Calculated properties

Bi4SnTe7 (space group P-3m1); optB86b-vdW; V/N 34.2 Å³ per atom